Computed values

crystal, system, theory, remark, result
"Nb,N-codoped monoclinic Hf₀.₅Zr₀.₅O₂ (P21/c) with Nb on 6.25% of cation sites and N on 3.12% of anion sites", "stress-free, one quasi-random Hf15Zr15Nb2O62N2 cell", r²SCAN+rVV10, -, density 7.881 g/cm³; effective polar phonon frequency 350 cm-1
Ru(dmbd)(CO)3 adsorbed on Ru(0001) precovered with 7.5 NH per nm², "1.59 nm² cell, dmbd: 2,3-dimethylbutadiene", rev-vdW-DF2, -, net Bader charge on the adsorbate -1.30 e; work function change on adsorption 0.40 eV; highest harmonic wavenumber of the adsorbate 3129 cm-1
"CH₃O(ads) layer on ScSi(010) (Sc/Si-term., c < a < b)", 1.16 nm² cell, optB88-vdW//rev-vdW-DF2, not checked against measurements; the program warned about an electronic state, "mean formation energy per adsorbate (4.3 per nm², against CH4(g), H2O(g) and H2(g)) -0.88 eV; mean formation energy per adsorbate (6.0 per nm², against CH4(g), H2O(g) and H2(g)) -0.82 eV; mean formation energy per adsorbate (6.9 per nm², against CH4(g), H2O(g) and H2(g)) -0.80 eV"
amorphous InGaZnO4 of low density (5.53 g/cm³), "In atom (bonded to 5 O; 3.47 Å from the defect) at interstitial H (charge -1; as H on metal; nearest metals Ga at 1.6 Å, Zn at 2.0 Å, Ga at 2.6 Å, Zn at 3.1 Å and In at 3.2 Å)", HSE06 on r²SCAN geometries, "such values missed their lab check, which had only other elements; a learned potential made the glass; usually not the lowest form at this charge", quadrupole coupling C_Q of ¹¹⁵In -225 MHz
CH₃C(O)CCCH₂* ⟶ CH₃CCCCH₂* + O* dissociation on the mixed Ru/Si-terminated (110) facet of RuSi (CsCl type), -, harmonic transition-state theory on optB88-vdW//rev-vdW-DF2, the same calculation in rev-vdW-DF2 missed its lab check on barriers, "log10 of the forward rate constant in s⁻¹ (200 °C) 2.0; log10 of the forward rate constant in s⁻¹ (300 °C) 4.0; log10 of the forward rate constant in s⁻¹ (400 °C) 5.4; log10 of the backward rate constant in s⁻¹ (300 °C, per site at unit coverages) 7.7"
hydroxylated (1̄11) face of monoclinic-phase ZrO₂ with bridge-bonded OH at an areal density of 4.5 nm⁻², "band of the O-H stretch of OH bonded to two Zr (the lower in wavenumber of 2 such; one mode per cell) at the reacting site after the step O-H* + HfCl4 → O-HfCl3* + HCl, 1.3 nm² cell", r²SCAN+rVV10, the product may have lower forms, mean length of the stretching bonds 0.968 Å; Cartesian force constant between the bond's two atoms (along the bond) 47.2 eV/Å²
amorphous Al₂O₃ with 7.2 OH per 100 Å² of surface, "reaction [C2H3O2]* + WCl5 → Cl* + [C2H3O2]WCl4* at a full inhibitor layer of acetic acid (bound by AcOH + OH* → C2H3O2* + H2O; 5.4 per nm²), less one molecule per cell,, 1.11 nm² cell", rev-vdW-DF2//r²SCAN+rVV10, not checked against measurements; one patch of a glass that a learned potential made; the reference layer relaxed to a lower form; the slab has a lower form, reaction energy (from the separated reactants to the adsorbed products) -0.25 eV
a-Si₃N₄ with 4.3 NH₂/nm² and 4.3 NH/nm², "reaction MoO2Br2 → MoO2Br2* (in which the surface's Si-N bond parts) at a full inhibitor layer of acetic acid (bound by AcOH + NH2* → C2H3O2* + NH3; 4.3 per nm²), less one molecule per cell,, 1.16 nm² cell", rev-vdW-DF2//r²SCAN+rVV10, not checked against measurements; its edge-sharing tetrahedra may be unusually reactive; one patch of a glass that a learned potential made; the slab has a lower form, "transition-state energy (relative to the separated reactants) -0.08 eV; activation barrier (from the adsorbed state) 0.99 eV; shift of the transition-state energy by the inhibitor (inhibited less uninhibited surface, each at its best site) 0.08 eV; reaction energy (from the separated reactants to the adsorbed products) -1.00 eV"